Computed values

Formula & System & Functional & Remark & Result \\
\hline
amorphous Si2N2O & Br on N's site & HSE06 & this method failed its lab check in oxides; a learned potential made the glass & CTL standard deviation across sites, (+2/0), relative to E_VBM 0.82 eV \\
amorphous ZrO2 & Zr vacancy & HSE06 & this method failed its lab check; a learned potential made the glass & CTL standard deviation across sites, (-2/-3), relative to E_VBM 0.22 eV; CTL standard deviation across sites, (-3/-4), relative to E_VBM 0.27 eV; CTL standard deviation across sites, (-2/-4), relative to E_VBM 0.23 eV \\
In40O60 glass & Mo-on-In substitution & HSE06 & this method failed its lab check; a learned potential made the glass & CTL standard deviation across sites, (+3/+2), relative to E_VBM 0.23 eV \\
Al50N50 glass & Li in an interstitial position & HSE06 & this method failed its lab check in oxides; a learned potential made the glass; the carrier often lies away from the defect & CTL standard deviation across sites, (+1/0), relative to E_VBM 0.29 eV \\
amorphous Si3N4 & Ti on Si's site & HSE06 & this method failed its lab check in oxides; a learned potential made the glass; the carrier often lies away from the defect & CTL standard deviation across sites, (+1/0), relative to E_VBM 0.17 eV; CTL standard deviation across sites, (-1/-2), relative to E_VBM 0.38 eV; CTL standard deviation across sites, (0/-2), relative to E_VBM 0.26 eV \\
Hf16.67O66.67Si16.67 glass & K in an interstitial position & HSE06 & this method failed its lab check; a learned potential made the glass; the carrier often lies away from the defect & CTL standard deviation across sites, (+1/0), relative to E_VBM 0.19 eV \\
O60Sn20Zn20 glass & C-on-O substitution & HSE06 & this method failed its lab check; a learned potential made the glass; often metastable & CTL standard deviation across sites, (0/-1), relative to E_VBM 0.48 eV; CTL standard deviation across sites, (-1/-2), relative to E_VBM 0.40 eV; CTL standard deviation across sites, (+2/0), relative to E_VBM 0.23 eV; CTL standard deviation across sites, (0/-2), relative to E_VBM 0.27 eV \\
Al40O60 glass & Ni in an interstitial position & HSE06 & this method failed its lab check; a learned potential made the glass & CTL standard deviation across sites, (+2/+1), relative to E_VBM 0.32 eV; CTL standard deviation across sites, (+1/0), relative to E_VBM 0.28 eV \\
amorphous Ta2O5 & Ge on Ta's site & HSE06 & this method failed its lab check; a learned potential made the glass & CTL standard deviation across sites, (0/-1), relative to E_VBM 0.37 eV; CTL standard deviation across sites, (-1/-2), relative to E_VBM 0.42 eV; CTL standard deviation across sites, (-2/-3), relative to E_VBM 0.80 eV; CTL standard deviation across sites, (-1/-3), relative to E_VBM 0.45 eV \\
O60Y40 glass & Yb-on-Y substitution & HSE06 & this method failed its lab check; a learned potential made the glass & CTL standard deviation across sites, (0/-1), relative to E_VBM 0.18 eV \\
N18.18O45.45Si36.36 glass & native N interstitial & HSE06 & this method failed its lab check in oxides; a learned potential made the glass; HSE06 spreads holes too much in silica & CTL standard deviation across sites, (+1/0), relative to E_VBM 0.48 eV; CTL standard deviation across sites, (0/-1), relative to E_VBM 0.76 eV; CTL standard deviation across sites, (-1/-2), relative to E_VBM 0.84 eV \\
amorphous TeO2 & W on Te's site & HSE06 & this method failed its lab check; a learned potential made the glass; the carrier often lies away from the defect & CTL standard deviation across sites, (+1/0), relative to E_VBM 0.43 eV; CTL standard deviation across sites, (0/-1), relative to E_VBM 0.47 eV; CTL standard deviation across sites, (+2/0), relative to E_VBM 0.22 eV; CTL standard deviation across sites, (+1/-1), relative to E_VBM 0.12 eV; CTL standard deviation across sites, (+2/-1), relative to E_VBM 0.10 eV \\